Q: What does PBEsol ΔSCF on r2SCAN+rVV10 geometries give for a surface O atom (bonded to 3 La, and to W of the adsorbate; 0.7 Å below the adsorbate-free surface's top heavy atom) beside the adsorbed product of the step O-H* + WF6 → O-WF5* + HF on hydroxylated hexagonal La2O3(0001), with 10.0 OH per nm² (coverage 0.83 per nm²) (remark: its lab check passed, but had no case like this; one of several forms of this termination; the surface is metastable, as it has a lower form; the substrate's O line converged slowly; the product may have lower forms; a little less sure, as it converged slowly)?
A: The O 1s BE shift from the substrate signal is 1.72 eV.

Q: What does PBEsol ΔSCF on r2SCAN geometries give for Ti on Hf's site next to interstitial H in HfZrO4 (Pc) (polar orthorhombic phase, Hf and Zr in alternate (001) planes, charge +1, atom: O with 1 H at 0.97 Å, 1 Ti at 2.12 Å, 1 Hf at 2.29 Å and 1 Zr at 2.39 Å, 1.0 Å from the defect) (remark: such values missed their lab check)?
A: The O 1s BE shift referenced to the same crystallographic site in the pristine host is 2.04 eV and the O 1s binding energy minus its site-averaged value in the defect-free lattice is 1.81 eV.

Task: estimate the PBEsol ΔSCF on HSE06 geometries result for an O atom (bonded to 2 Si at 1.62 to 1.64 Å with an angle of 146°; 1.8 Å from the defect's centre; 2.6 Å into the amorphous SiO2 from the interface) at interstitial H (charge +1; 1.7 Å into the amorphous SiO2 from the interface) in a stack of monoclinic HfO2(001) on amorphous SiO2 (remark: atoms' shifts narrowly missed their lab check; one small model of the interface; includes this model's interface dipole).
Answer: O 1s binding energy shift with respect to the average peak position within the monoclinic HfO2 without the defect 2.41 eV, O 1s ΔBE, initial-state part (ref. mean line inside defect-free m-HfO2) 1.04 eV and final-state contribution to the O 1s core-level shift relative to the average line inside defect-free monoclinic HfO2 1.37 eV

Task: estimate the PBEsol ΔSCF on HSE06 geometries result for an O atom (bonded to 2 Zr at 1.90 to 2.00 Å with an angle of 120°; 2.4 Å from the defect's centre; 0.2 Å into the amorphous SiO2 from the interface) at interstitial H (charge -1; 2.5 Å into the amorphous SiO2 from the interface) in a stack of amorphous ZrO2 on amorphous SiO2 (remark: atoms' shifts narrowly missed their lab check; one small model of the interface; includes this model's interface dipole).
Answer: O 1s XPS peak shift toward higher binding energy from the average position inside the amorphous ZrO2 before the defect is introduced -0.96 eV, O 1s ΔBE (initial-state part, ref. mean BE inside a-ZrO2 without the defect) -1.04 eV and screening contribution to the O 1s binding-energy shift with respect to the average inside the a-ZrO2 without the defect 0.08 eV

Q: What does r2SCAN ΔSCF on HSE06 geometries give for an O atom (bonded to 1 P at 1.63 Å and 1 Si at 1.65 Å with an angle of 153°; bonded to the added P; at the Si/SiO2 interface at the channel's lower face) at a Si dangling bond (backed by two Si and one O) with P in place of the Si (charge 0; 0.4 Å into the Si from the Si/SiO2 interface at the channel's lower face) in a stack of HfO2/SiO2 gate stack on Si(001) (remark: atoms' shifts narrowly missed their lab check; one small model of the interface)?
A: The O 1s XPS peak shift on the binding-energy scale, measured from the mean position inside the defect-free amorphous SiO2 covering the top of the channel is -1.00 eV.

Task: estimate the HSE06 ΔSCF result for an O atom (bonded to 3 Zr at 2.08 to 2.18 Å; 2.6 Å from the defect's centre; 4.5 Å into the amorphous ZrO2 from the other interface) at an O vacancy (charge 0; 5.5 Å into the amorphous ZrO2 from the interface) in a stack of amorphous ZrO2 on an amorphous Al2O3 substrate (remark: atoms' shifts narrowly missed their lab check; one small model of the interface).
Answer: O 1s core-level shift (CLS) referenced to the same atom in the defect-free cell -0.02 eV

Q: What does HSE06 ΔSCF give for an O atom (bonded to 3 Al at 1.79 to 1.80 Å; 2.0 Å from the defect's centre; 3.0 Å into the amorphous Al2O3 from the interface at the Si face (0001) of 4H-SiC) at interstitial H (charge -1; 2.9 Å into the amorphous Al2O3 from the interface at the Si face (0001) of 4H-SiC) in a stack of Al2O3/4H-SiC(0001) interface (remark: atoms' shifts narrowly missed their lab check; one small model of the interface; includes a wider rearrangement of the stack)?
A: The O 1s XPS peak shift toward higher binding energy from the average position inside the amorphous Al2O3 before the defect is introduced is -2.36 eV.

Q: What does r2SCAN ΔSCF give for an O atom (neighbours Zn at 1.95 Å (which has 4 O), Zn at 1.98 Å (3 O), Ga at 2.00 Å (4 O), Zn at 2.10 Å (4 O); 2.28 Å from the defect) at an O vacancy (charge 0; the missing O was bonded to 2 Ga and 2 Zn; nearest metals Ga at 1.5 Å, Zn at 1.5 Å, Ga at 1.9 Å, Zn at 2.9 Å and Ga at 3.5 Å) in a-GaZnO (Ga:Zn = 1:2) (remark: not checked against measurements; a learned potential made the glass)?
A: The O 1s binding energy relative to the average for oxygen in the defect-free film is -0.49 eV.

Task: estimate the r2SCAN ΔSCF result for a pair made of Ca incorporated on the Hf sublattice and Sn incorporated on the Hf sublattice in monoclinic HfO2 (charge -2, atom: O with 1 Sn at 1.97 Å, 1 Hf at 2.04 Å and 1 Ca at 2.23 Å, 2.0 Å from the defect) (remark: such values missed their lab check).
Answer: O 1s BE shift referenced to the same crystallographic site in the pristine host -0.86 eV, O 1s binding energy minus its site-averaged value in the defect-free lattice -1.11 eV, O 1s initial-state CLS vs. the equivalent site in defect-free bulk -0.85 eV and final-state term of the O 1s CLS (referenced to the equivalent site in the defect-free bulk) -0.01 eV

Task: estimate the HSE06 ΔSCF result for an O atom (bonded to 2 Si at 1.64 Å with an angle of 129°; 2.5 Å from the defect's centre; 1.8 Å into the Si from the interface) at a regular Si-Si bond with added NH (charge 0; 1.2 Å into the Si from the interface) in a stack of SiO2/Si(001) (model 3) (remark: atoms' shifts narrowly missed their lab check; one small model of the interface).
Answer: O 1s core-level shift (CLS) referenced to the same atom in the defect-free cell 0.13 eV

Q: What does PBEsol ΔSCF on r2SCAN+rVV10 geometries give for an O atom (bonded to H and C) of intact adsorbed acetic acid on clean diamond C(100)(2×1), symmetric-dimer reconstruction (coverage 0.99 per nm²) (remark: not checked against measurements; a lower magnetic state wasn't used; at best metastable, as a reacted form is lower)?
A: The O 1s BE shift (ref. O bound to H and C in AcOH gas) is -2.44 eV.

Q: What does r2SCAN ΔSCF on r2SCAN+rVV10 geometries give for an O atom (bonded to 3 W of the surface) of reacted SOCl2 (split into S (on W), O (on W) and 2 × Cl (on W)) on clean W(110) surface (coverage 0.88 per nm²) (remark: not checked against measurements; other products may be lower)?
A: The ΔBE(O 1s) vs. O bonded to S in SOCl2(g) (adsorbate-free surface work function Φ added) is -3.71 eV, the O 1s BE shift, initial-state part (adsorbate-free surface WF added, reference: O bonded to S in gas-phase SOCl2) is -0.14 eV and the electronic relaxation part of the work-function-corrected oxygen 1s XPS shift vs. O attached to S in SOCl2 vapour (Φ of the adsorbate-free surface added) is -3.57 eV.